Computed values

An H atom (neighbours Zn at 1.62 Å (which has 2 O); nearest O at 2.93 and 2.94 Å; H at 1.80 Å) with the most spin in its sphere at an O vacancy holding two H (charge +1; as two H on metals; the missing O was bonded to 1 Ga and 2 Zn; nearest metals Zn at 1.7 Å, Zn at 2.6 Å, Ga at 3.5 Å, Zn at 3.5 Å and Zn at 3.5 Å) in InGaZnO4 in the amorphous state was studied in LAK on r2SCAN geometries (remark: a learned potential made the glass; this form is never the stable one in HSE06), where its integrated s spin density within the atom's PAW sphere equals 0.187 electrons.
S(O)–H(i) in ZnO (zinc monoxide) (q = +1, point group Cs) was studied in PBEsol at r2SCAN's lattice (remark: further local modes may be missing), where its length of the defect's H-O bond equals 0.993 Å.
Within optB86b-vdW on r2SCAN geometries, dissolved Na in Ru (space group P63/mmc) (remark: the same calculation in r2SCAN missed its lab check on differences between solutes) is found to have an equilibrium activation enthalpy of vacancy-assisted diffusion, with its most stable site as the zero of energy of 4.62 eV.
Within unimolecular rate theory on PBE0-D3(BJ), gaseous MoOBr3 (10 Pa in 100 Pa of N2) (remark: the same calculation in ωB97M-V missed its lab check on main-group rates) is found to have a log10 of the upper limit to the total single-step unimolecular decomposition rate in s⁻¹ at 100 °C of -21.4, a log10 of the upper limit to the total single-step unimolecular decomposition rate in s⁻¹ at 200 °C of -13.9, a log10 of the upper limit to the total single-step unimolecular decomposition rate in s⁻¹ at 300 °C of -9.1, a log10 of the upper limit to the total single-step unimolecular decomposition rate in s⁻¹ at 400 °C of -5.9 and a T(k_tot,upper = 0.01 s⁻¹) for one-step unimolecular decomposition of 590 °C.
loss of one H atom from adsorbed SiH2I to the surface, forming SiHI* and H*, on Si-terminated CoSi2(111) was studied in rev-vdW-DF2 (remark: not checked against measurements), where its ΔEr (each adsorbed species calculated separately) equals -0.29 eV.
Within HSE06, the Mn(Ga) defect in monoclinic gallia (charge +1, spin 3/2, on the Ga site with 6 O at a mean 2.00 Å, about Cs symmetry, nucleus: Ga with 4 O at 1.82 to 1.89 Å, 3.31 Å from the atom with the most spin) is found to have a ⁶⁹Ga quadrupole coupling constant of 17.3 MHz, an asymmetry parameter η of 0.33, a N↑ − N↓ in the atom's Voronoi cell of 0.003 electrons, a PAW-sphere s spin population of the atom of 0.001 electrons and a p-projected spin magnetization within the atom's PAW sphere of 0.002 electrons.
The etch step (*O)2HfF2 + H2O(g) → (*O)HfF2(OH) + *OH (H2O breaking the Hf-O back bond; once the site has reacted with 1 HF; Hf in place of the reacting Si atom; the site also has a dative bond to *OH) on hydroxylated α-cristobalite SiO2(101) (4.9 OH/nm², single silanols) (simulation cell of 1.63 nm²) was studied in r2SCAN+rVV10 (remark: not checked against measurements), where its adsorption energy E_ads before reaction (negative = exothermic) equals -1.05 eV and its reaction energy ΔEr (product relative to isolated reactants) equals -0.12 eV.
Within r2SCAN+rVV10, the removal of one surface atom as SiF2(g) on H-terminated Si(110) surface, one H atop each top Si atom, after F substitution of 4.8 H nm⁻² (surface area of 1.25 nm² per cell) (remark: not checked against measurements; an upper bound) is found to have a removal energy at the easiest site found, with any ligands taken from the surface of 4.60 eV.
the reaction SnHBr3(g) + e⁻ → SnHBr2⁻(g) + Br(g) was studied in PBE0-D3(BJ)//ωB97X-D3(BJ) (remark: not checked against measurements), where its 0 K thermochemical limit for the reaction equals -0.08 eV.
the gas-phase dissociation IrMeF3 → IrMeF2 + F was studied in PBE0-D3(BJ)//ωB97X-D3(BJ) (remark: not checked against measurements; a ground state's spin is unsure), where its bond dissociation energy at 0 K equals 2.77 eV.
Within HSE06, monoclinic (P21/c) Hf0.75Zr0.25O2 with Sr on 6.25% of the cation sites and compensating vacancies on 3.12% of the O sites (stress-free, one quasi-random Hf23Zr7Sr2O62 cell) (remark: not checked against measurements) is found to have a mean optical dielectric constant of 4.22.
Within r2SCAN+rVV10//rev-vdW-DF2, the reaction C2H2* → CHC* + H* on Mo(110) precovered with 10.7 O per nm² (1.12 nm² cell) (remark: not checked against measurements; the layer rearranges into a lower form than its reference; the layer has a lower arrangement that the search missed) is found to have a ΔEr (each adsorbed species calculated separately) of 0.60 eV.
Rh thermal ALD on Rh(211) with Rh(C2H4)2(acac) as precursor and H2O as co-reactant (doses: 10 Pa for 2 s then 100 Pa for 10 s, with 5 s purges, acac: acetylacetonate) was studied in a mean-field microkinetic model on rev-vdW-DF2 (worse than guessing on published processes) (remark: this model missed its lab check; every site acts as a step edge in the model; the model has no sink for the precursor's carbon, so any that stays limits growth; no sign that the precursor is stable; saturation is unsure, as dense layers rebuild the surface; rests on which adsorbates are assumed to crowd each other; the precursor may go on decomposing, so the real window may end far lower; the film may be impure), where its ALD window upper limit (scan range 50–400 °C) equals 400 °C.
(0001)-oriented wurtzite AlN between shorted (001)-oriented platinum electrodes (8-cation-plane slab, fcc Pt epitaxially strained to the slab, atomically abrupt contacts, no domain walls) was studied in PBEsol with a finer k-mesh on r2SCAN+rVV10 geometries (remark: the same calculation in r2SCAN+rVV10 missed its lab check; includes any change in the interface's bonding), where its ferroelectric modulation of the electron barrier height (polarisation away from minus towards the electrode) equals -0.13 eV.
Within LDA on r2SCAN geometries, the (111) superlattice extrinsic stacking fault in Ni3Si (trinickel silicide) (space group Pm-3m) (two neighbouring planes each slipped by 1/3[-1-12]) (remark: the same calculation in r2SCAN missed its lab check) is found to have a fault energy per unit area of 454 mJ/m².
B on C's site in 3C-SiC (space group F-43m) (with the pure elements as reservoirs) was studied in rev-vdW-DF2 with HSE06 band edges (remark: not checked against measurements), where its defect formation enthalpy with the Fermi energy at midgap equals 2.22 eV and its preferred defect charge q with the electron chemical potential at mid-gap equals -1 e.
An O atom (neighbours Ga at 1.84 Å (which has 4 O), Ga at 1.92 Å (4 O), In at 2.25 Å (6 O); 2.44 Å from the defect) at interstitial H (charge -1; as H on metal; nearest metals Ga at 1.6 Å, Ga at 2.5 Å, Ga at 2.5 Å, In at 2.9 Å and Ga at 3.2 Å) in amorphous In-Ga oxide (In:Ga = 1:1) was studied in HSE06 on r2SCAN geometries (remark: such values missed their lab check; a learned potential made the glass; usually not the lowest form at this charge), where its NQCC C_Q for ¹⁷O equals 3.70 MHz and its electric field gradient asymmetry parameter equals 0.58.
ZnCl(NSi2H6)⁺ → ZnCl⁺ + NSi2H6 (gas phase) was studied in ωB97M-V//ωB97X-D3(BJ) (remark: not checked against measurements), where its 0 K dissociation energy equals 3.57 eV.
Within r2SCAN+rVV10, wurtzite AlN alloyed with Zn and Ti at 16.7% and 16.7% of the cation sites, respectively ((0001) layer biaxially strained by -2%, one Al32Zn8Ti8N48 quasirandom cell, no configurational averaging) (remark: this method missed its lab check) is found to have a thickness-mode electromechanical coupling coefficient kt² of 3.3 %.
Within r2SCAN+rVV10//rev-vdW-DF2, an adlayer of CH3 on Ir(111) (1.03 nm² cell) is found to have an average adsorption energy per adsorbate at a coverage of 1.0 nm⁻² (negative if bound) of -2.16 eV, an average adsorption energy per adsorbate at a coverage of 3.9 nm⁻² (negative if bound) of -2.14 eV, an average adsorption energy per adsorbate at a coverage of 5.8 nm⁻² (negative if bound) of -2.12 eV, an average adsorption energy per adsorbate at a coverage of 7.8 nm⁻² (negative if bound) of -2.08 eV, an average adsorption energy per adsorbate at a coverage of 8.7 nm⁻² (negative if bound) of -1.98 eV and an average adsorption energy per adsorbate at a coverage of 9.7 nm⁻² (negative if bound) of -1.87 eV.
Within rev-vdW-DF2, B2H6 adsorbed on TiN(111), with a full layer of NH in the places of the next N (coverage 1.08 per nm², intact) (remark: not checked against measurements; an idealized termination) is found to have an adsorption energy, defined as E(adsorbate/surface) − E(surface) − E(free adsorbate) of -0.28 eV.
an isolated pair of neutral Ca and Fe atoms (lowest electronic state found, relative to the separate atoms) was studied in scalar-relativistic LDA (remark: not checked against measurements), where its potential energy of interaction with the atoms 0.2 Å apart equals 9783.8 eV, its potential energy of interaction with the atoms 0.25 Å apart equals 6078.7 eV, its potential energy of interaction with the atoms 0.3 Å apart equals 3914.7 eV, its potential energy of interaction with the atoms 0.35 Å apart equals 2616.2 eV, its potential energy of interaction with the atoms 0.4 Å apart equals 1821.5 eV and its potential energy of interaction with the atoms 0.45 Å apart equals 1319.2 eV.
Within B2GP-PLYP-D3(BJ)//ωB97X-D3(BJ), gaseous OsS2⁺ (doublet, cation of: osmium disulfide) (remark: spin-contaminated) is found to have a quartet–doublet electronic energy gap (EQ − ED) of 0.30 eV.
CH2OH(ads) → HCHO(ads) + H(ads) on Al-terminated θ-phase CuAl2(001) was studied in rev-vdW-DF2 (remark: not checked against measurements), where its ΔEr (each adsorbed species calculated separately) equals -1.07 eV.